DD-r2SCANH run on Si3PH6 (I213) finished: DD-r2SCANH minimum direct gap minus fundamental gap = 0.01 eV
DD-r2SCANH with spin-orbit coupling run on LiYS2 (R-3m) finished: DD-r2SCANH minimum direct gap minus fundamental gap = 1.14 eV
DD-r2SCANH run on PbCl2-type CaCl2 finished: DD-r2SCANH minimum direct gap minus fundamental gap = 0.03 eV
DD-r2SCANH run on BeCO3 (I41/acd) finished: DD-r2SCANH minimum direct gap minus fundamental gap = 0.12 eV
DD-r2SCANH with spin-orbit coupling run on Ba3In2O5Cl2 (I4/mmm) finished: DD-r2SCANH minimum direct gap minus fundamental gap = 0.93 eV
DD-r2SCANH with spin-orbit coupling run on bromargyrite (AgBr) finished: DD-r2SCANH minimum direct gap minus fundamental gap = 1.86 eV
DD-r2SCANH run on K3NaS2 (Ibam) finished: DD-r2SCANH minimum direct gap minus fundamental gap = 0.00 eV
DD-r2SCANH run on Li2MgSiO4 (I-4) finished: DD-r2SCANH minimum direct gap minus fundamental gap = 0.53 eV
DD-r2SCANH run on MgBeF4 (I-4) finished: DD-r2SCANH minimum direct gap minus fundamental gap = 0.00 eV
DD-r2SCANH with spin-orbit coupling run on Ba2CaF6 (P-62m) finished: DD-r2SCANH minimum direct gap minus fundamental gap = 0.00 eV
DD-r2SCANH with spin-orbit coupling run on Cs3HS2O8 (C2/m) finished: DD-r2SCANH minimum direct gap minus fundamental gap = 0.00 eV
DD-r2SCANH with spin-orbit coupling run on CsTlSnBr6 (F-43m) finished: DD-r2SCANH minimum direct gap minus fundamental gap = 0.00 eV
DD-r2SCANH run on LiBePO4 (R3) finished: DD-r2SCANH minimum direct gap minus fundamental gap = 0.11 eV
DD-r2SCANH with spin-orbit coupling run on Na2Pb2O3 (I213) finished: DD-r2SCANH minimum direct gap minus fundamental gap = 0.02 eV
DD-r2SCANH with spin-orbit coupling run on RbAlCl4 (Pnma) finished: DD-r2SCANH minimum direct gap minus fundamental gap = 0.00 eV
DD-r2SCANH with spin-orbit coupling run on Cs2CuRhBr6 (Fm-3m) finished: DD-r2SCANH minimum direct gap minus fundamental gap = 0.31 eV
DD-r2SCANH with spin-orbit coupling run on InAlO3 (P63/mmc) finished: DD-r2SCANH minimum direct gap minus fundamental gap = 0.32 eV
DD-r2SCANH with spin-orbit coupling run on YAcPdSe2S (Cmcm) finished: DD-r2SCANH minimum direct gap minus fundamental gap = 0.19 eV
DD-r2SCANH run on metamunirite (NaVO3) finished: DD-r2SCANH minimum direct gap minus fundamental gap = 0.06 eV
DD-r2SCANH with spin-orbit coupling run on Li3CuI4 (P-43m) finished: DD-r2SCANH minimum direct gap minus fundamental gap = 0.00 eV
DD-r2SCANH run on Al3BO6 (P21) finished: DD-r2SCANH minimum direct gap minus fundamental gap = 0.07 eV
DD-r2SCANH with spin-orbit coupling run on Li2ZnSiO4 (C2221) finished: DD-r2SCANH minimum direct gap minus fundamental gap = 0.00 eV
DD-r2SCANH with spin-orbit coupling run on Sr3Sc2O5Cl2 (I4/mmm) finished: DD-r2SCANH minimum direct gap minus fundamental gap = 0.28 eV
DD-r2SCANH with spin-orbit coupling run on La2CdS2I4 (R-3m) finished: DD-r2SCANH minimum direct gap minus fundamental gap = 0.00 eV
DD-r2SCANH with spin-orbit coupling run on Cs2LiAsO4 (Cmc21) finished: DD-r2SCANH minimum direct gap minus fundamental gap = 0.01 eV
DD-r2SCANH with spin-orbit coupling run on Tl2AgSbSe4 (I-42m) finished: DD-r2SCANH minimum direct gap minus fundamental gap = 0.04 eV
DD-r2SCANH with spin-orbit coupling run on KBr·2H2O (I-42d) finished: DD-r2SCANH minimum direct gap minus fundamental gap = 0.00 eV
DD-r2SCANH with spin-orbit coupling run on BaAlO(BO3) (P212121) finished: DD-r2SCANH minimum direct gap minus fundamental gap = 0.02 eV
DD-r2SCANH with spin-orbit coupling run on TiOSe (Pmmn) finished: DD-r2SCANH minimum direct gap minus fundamental gap = 0.19 eV
DD-r2SCANH with spin-orbit coupling run on Te2SO7 (Pmn21) finished: DD-r2SCANH minimum direct gap minus fundamental gap = 0.09 eV
DD-r2SCANH run on Mg2CoH5 (I4mm) finished: DD-r2SCANH minimum direct gap minus fundamental gap = 1.56 eV
DD-r2SCANH with spin-orbit coupling run on Ba4Sb2IBr (R-3m) finished: DD-r2SCANH minimum direct gap minus fundamental gap = 0.17 eV